First-principles data

CH3CCHCCH3 on Al/Sc-terminated Al3Sc(111) / rev-vdW-DF2 / closest C(ads)–Sc(surf) contact 2.34 Å / closest H(ads)–Sc(surf) contact 2.17 Å / closest C(ads)–Al(surf) contact 2.17 Å / longest carbon-carbon bond length in the adsorbate 1.53 Å
an adatom of W on free-standing monolayer 2H-MoS2 / HSE (remark: the same atoms are lower as another defect; such sites, shapes and spins missed their lab check) / net spin polarization N_↑ − N_↓ in the +2 charge state 0.0 μ_B / nearest-neighbor distance of the W atom (to S) in the +2 charge state 2.26 Å / h_W above the outer atomic plane (q = +2) 0.18 Å / Bader charge of W for the defect in charge state +2 1.12 e / nearest-neighbor distance of the W atom (to S) in the +1 charge state 2.28 Å / h_W above the outer atomic plane (q = +1) 0.14 Å
bare ruthenium(0001), reaction Hf(NO3)4 → HfN4O12* (with its ring open) at a full inhibitor layer of (dimethylamino)trimethylsilane (bound by SiMe3(NMe2) → SiC5H14N* + ½ H2; 1.9 per nm²), 1.57 nm² cell / r²SCAN+rVV10 (remark: not checked against measurements; from a constrained structure, not a true saddle; other bonds change too; the inhibitors move aside, over an unknown barrier; the top may be a constrained point on the way into the layer) / apparent barrier (transition state vs. separated reactants) -1.51 eV
CHCO adsorbed on W(110) / RPBE//rev-vdW-DF2 (remark: the same calculation in rev-vdW-DF2 missed its lab check) / formation energy relative to CH4(g), H2O(g) and H2(g) 1.80 eV
amorphous phase of In-Ga-Zn-O with 1:1:2 cation stoichiometry, O atom (bonded to 2 Ga and 2 Zn; 2.89 Å from the defect) at interstitial H (charge -1; as H on metal; nearest metals Zn at 1.7 Å, In at 1.9 Å, Zn at 3.2 Å, Ga at 3.3 Å and Ga at 3.3 Å) / r²SCAN (remark: not checked against measurements; a learned potential made the glass; usually not the lowest form at this charge; without the cell's charged background, about 0.2 eV higher per unit of positive charge; with the core hole its sign may differ) / initial-state ΔBE(O 1s) vs. the O mean in the defect-free film 0.65 eV / O 1s binding energy shift in the initial-state approximation, relative to the same atom without the defect -0.06 eV
hexagonal zinc sulfide [P63mc], extrinsic (extra-plane) stacking fault on (0001), repeated every 53 Å / TASK on r²SCAN geometries (remark: not checked against measurements) / calculated narrowing of the energy gap Eg 0.032 eV / ΔEv relative to the perfect crystal 0.001 eV / conduction band offset relative to the perfect crystal (positive upward) -0.031 eV
hydroxylated α-Al2O3(0001), with 15.3 bridging OH per nm², Cl atom (bonded to Ga; accepting 2 H bonds from O) of intact adsorbed GaCl, coverage 0.73 per nm² / r²SCAN+rVV10 (remark: partly dissociated, with a bond stretched by over 18%) / chlorine–gallium bond length 2.63 Å / d_min(H···A) for H-bonds accepted from O 2.01 Å / vertical distance above the highest heavy atom of the adsorbate-free surface 2.6 Å
bare Mo(110), Al atom (in C2H6Al; bonded to 2 C, and to 3 Mo of the surface) of reacted AlMe2Cl (split into C2H6Al (on Mo) and Cl (on Mo)), coverage 0.89 per nm² / PBEsol ΔSCF on r²SCAN+rVV10 geometries (remark: its lab check passed, but had no case like this; its calibration, in a metal, may not carry over; other products may be lower) / binding energy of the Al 2p3/2 photoemission line (zero at the Fermi level, calibrated using one measured line) 72.25 eV
gas-phase reaction SiI3N(C(CH3)(NCH3))(CH3) → SiIN(C(CH3)(NCH3))(CH3) + I2 / optB88-vdW//PBE0-D3(BJ) (remark: not checked against measurements) / reaction enthalpy at 298 K 214.2 kJ/mol
hexagonal Ni2HfSb [P63/mmc], r2SCAN structure / HSE06 + Boltzmann transport with a constant mean free path (remark: the same calculation in r2SCAN missed its lab check; so anisotropic that a polycrystal's value can lie far from the mean) / ordinary Hall effect (OHE) coefficient in a weak a-axis magnetic field at 295 K (negative for electrons) 2.54 ×10⁻¹⁰ m³/C / low-field ordinary Hall coefficient RH at 295 K for B ∥ c 5.29 ×10⁻¹⁰ m³/C / orientation-averaged normal Hall coefficient at 295 K (low field, negative for n-type conduction) 3.46 ×10⁻¹⁰ m³/C
CH3NH2* → CH3NH* + H* on Hf/N-terminated HfN(100) / RPBE//rev-vdW-DF2 (remark: the program warned about an electronic state; the barrier may be too low, as DFT didn't follow the whole path) / forward barrier Ea,fwd, referenced to the adsorbed reactant 1.10 eV / TS energy vs. gas-phase reactant 0.55 eV
AlCl3 adsorbed on F-bearing α-quartz SiO2(0001) (9.7 F per nm²), coverage 0.70 per nm², intact / r²SCAN+rVV10 (remark: not checked against measurements; counts from the monomer, though the vapour can be largely dimers) / adsorption energy, defined as E(adsorbate/surface) − E(surface) − E(free adsorbate) -0.69 eV
magnesium and zirconium co-doped GaN, hexagonal BN-like polymorph with planarity enforced, 12.5% and 12.5% of cation sites respectively, stress-free, one quasi-random Ga36Mg6Zr6N48 cell / HSE06 on r²SCAN+rVV10 geometries (remark: this method missed its lab check) / calculated E_gap (counting any defect levels) 2.51 eV
gas-phase dissociative electron attachment e⁻ + Htfac → CH3C(O)CHC(CF2)OH + F⁻, parent molecule: trifluoroacetylacetone (enol) / B2GP-PLYP-D3(BJ)//ωB97X-D3(BJ) (remark: not checked against measurements) / thermochemical onset at 0 K 1.54 eV
cristobalite-like germanium diselenide [I-42d], O_i / HSE (remark: the guest may have taken a host atom's site) / closest oxygen–germanium distance, charge state 0 1.80 Å
gas-phase dissociative ionization e⁻ + GaMe2(dmp) → GaMe(dmp) + CH3⁺ + 2 e⁻, dmp: 3-dimethylaminopropyl / B2GP-PLYP-D3(BJ)//ωB97X-D3(BJ) (remark: not checked against measurements) / thermochemical onset at 0 K 13.06 eV
H interstitial in amorphous In-Ga-Zn-O (In:Ga:Zn = 3:2:1), 174-atom sample no. 4 / r²SCAN (remark: a learned potential made the glass; not checked against measurements; the RPA puts such levels lower in energy) / Ec − E(+1/-1) between the ground-state sites of the two charge states (q = -1: hydride only) -1.19 eV
clean (0001) surface of cobalt, Mo atom (in Cl2MoO; bonded to O and 2 Cl, and to 2 Co of the surface) of reacted MoOCl4 (split into Cl2MoO (on Co) and 2 × Cl (on Co)), coverage 1.19 per nm² / RPBE ΔSCF on r²SCAN+rVV10 geometries (remark: not checked against measurements; other products may be lower; about the mean of a spin-split line; less sure for a transition metal in a compound) / Mo 3d5/2 core-level shift relative to Mo bonded to O and 4 Cl in gas-phase MoOCl4, with the work function of the adsorbate-free surface added -5.97 eV
otherwise unpassivated Ge(001)-(2×1), reaction Br* + H* → HBr(g) (recombinative desorption) at neighbouring atoms of two dimers in one row (Ge-Br and Ge-H), 2.56 nm² cell / rev-vdW-DF2//r²SCAN+rVV10 (remark: not checked against measurements) / reaction energy with products at infinite separation 1.64 eV
cubic La4Rh3 [I-43d], r2SCAN structure / LAK + Boltzmann transport with a constant mean free path (remark: the same calculation in r2SCAN missed its lab check) / apparent charge-carrier density from the modulus of the mean Hall constant at 295 K 3.41 ×10²² cm⁻³ / μ_Hall/ℓ (T = 295 K, MFP ℓ in nm) 0.691 cm2/V·s
cyclo[CH(SiI2)CHCHCHCH] adsorbed on Ni/Si-terminated NiSi(010) (axes b < a < c) / rev-vdW-DF2 (remark: a bond is so stretched that an adsorbate may be little more than its pieces) / longest carbon-carbon bond length in the adsorbate 1.55 Å
low-density a-InGaZnO4 (ρ = 5.24 g/cm³), O atom (bonded to 2 Ga and 1 Zn at 1.81 to 2.01 Å), defect-free, quenched sample 8 / r²SCAN with semicore states (remark: such values missed their lab check; a learned potential made the glass) / nuclear quadrupole coupling constant C_Q of ¹⁷O 4.91 MHz
hexagonal Ta2AlC [P63/mmc], cobalt diffusing by the vacancy mechanism, on Al's site, paired with a vacancy of Al / r²SCAN (remark: not checked against measurements) / vacancy–solute binding energy, positive for attraction -0.14 eV
NbAl3 [I4/mmm], H migration by the interstitial mechanism / r²SCAN+rVV10 on rescaled r²SCAN geometries (remark: not checked against measurements) / classical (001) in-plane migration barrier (no ZPE) 0.53 eV / migration energy Em within the (001) plane including r2SCAN ZPE 0.54 eV